r²SCAN predicts that Ni3 Y2 in Cmce has a bulk modulus of 106 GPa. Boltzmann equation in r2SCAN predicts that As1 Ge1 P1 Zn1 in I2_12_12_1 has a share of the lattice thermal conductivity that is tunnelling between modes at 300 K by the Boltzmann equation in r2SCAN of 0.43 %, a ratio of the best direction's lattice thermal conductivity to the worst's at 300 K by the Boltzmann equation in r2SCAN of 1.05, a lattice thermal conductivity in its worst direction at 300 K by the Boltzmann equation in r2SCAN of 22.05 W/(m K), a mean width of the phonons, as a share of their frequency, at 300 K by the Boltzmann equation in r2SCAN of 0.74 %, a mean lattice thermal conductivity at 300 K by the Boltzmann equation in r2SCAN of 22.42 W/(m K) and a mean lattice thermal conductivity in r2SCAN at 300 K in grains of 20 nm of 3.47 W/(m K). r²SCAN predicts that Ba3 Ca4 in I4/mmm has a volume of 52.2 Å³/atom. r2SCAN+U predicts that Cu1 Mn1 Ni1 O4 in Imma has a highest vibration at Γ, without the longitudinal shift of 670 cm⁻¹, a share of the strongest infrared line in the strength of all of 35 %, a strength of the strongest infrared line of 1569 km/mol per formula unit, a strength per volume of all the infrared lines of 63.54 km/mol per Å³ and a frequency of the strongest infrared line of 429 cm⁻¹. r2SCAN with independent particles and HSE06's gap, at long wavelengths gives ordered CuGa0.5Al0.5Te2 in I-4 (gap: HSE06, wavelength: 1550, thickness: 500) a long-wave refractive index by independent particles of 2.97 and a long-wave birefringence by independent particles of 0.011. HSE predicts that Ca3 Ge2 Li4 N6 in C2/m has a computed least direct gap of 3.93 eV. the bands' velocities (r2SCAN, with PBEsol's spin-orbit correction) predicts that Hf1 N3 Sc2 in P-3m1 has a plasma energy in r2SCAN, with any correction for spin-orbit coupling of 5.35 eV. r²SCAN predicts that LiMg6Rh2 in P42/mnm has a computed band gap of 0.00 eV. r2SCAN+rVV10 predicts that the (01-11) surface of LaGaGeH in P3m1 has a surface energy of 0.69 J/m2. r2SCAN+rVV10 gives Si2 Te1 in Cmcm (remark: without scattering by electrons) a lattice thermal conductivity along a at 300 K by the Boltzmann equation in r2SCAN of 25.46 W/(m K), a lattice thermal conductivity along b at 300 K by the Boltzmann equation in r2SCAN of 1.30 W/(m K), a lattice thermal conductivity along c at 300 K by the Boltzmann equation in r2SCAN of 17.58 W/(m K), a mean lattice thermal conductivity with one isotope of each element at 300 K by the Boltzmann equation in r2SCAN of 16.04 W/(m K) and a lattice thermal conductivity in its best direction at 300 K by the Boltzmann equation in r2SCAN of 25.46 W/(m K). r²SCAN predicts that LaRhIn5 in P4/mmm has a volume of 24.2 Å³/atom. r²SCAN gives the In1 N2 Zr3(20-23) surface in P6_3/mmc a surface energy of 1.69 J/m2. r²SCAN predicts that HfNiGa in P-62m has a bulk modulus of 163 GPa. AMSET without the carriers' screening of phonons (r2SCAN's bands fitted to HSE06's, with spin-orbit coupling) gives 1T-SnSe2 in P-3m1 (temperature: 900, bands: hse06, carriers: holes, doping: 19) a rate at which polar phonons scatter holes in the pure crystal at 900 K of 250.3 per ps and a Seebeck coefficient with 10¹⁹ holes per cm³ at 900 K by AMSET of 521 μV/K. HSE predicts that inverse trirutile Cr2WO6 in P42/mnm (temperature: 300) (remark: without scattering by spins) has a lattice thermal conductivity in its best direction at 300 K by the Boltzmann equation in HSE06 of 25.60 W/(m K), a mean lattice thermal conductivity with one isotope of each element at 300 K by the Boltzmann equation in HSE06 of 25.25 W/(m K), a lattice thermal conductivity along a at 300 K by the Boltzmann equation in HSE06 of 24.59 W/(m K), a lattice thermal conductivity along b at 300 K by the Boltzmann equation in HSE06 of 24.59 W/(m K) and a lattice thermal conductivity along c at 300 K by the Boltzmann equation in HSE06 of 25.60 W/(m K). r²SCAN gives C1 Ga1 Hf2 in P6_3/mmc a formation energy of -0.86 eV/atom.